First-principles data

## 4H-SiC (P63mc), Tc on Si's site, 4H polytype, charge 0, spin 1/2, on the quasi-cubic site of Si, about C1 symmetry, nucleus: Tc with 4 C at 1.97 to 2.04 Å, part of the defect and with the most spin
DFT-HSE06 results
remark: not checked against measurements
quadrupole coupling constant CQ of ⁹⁹Tc: -38.5 MHz
ηQ: 0.62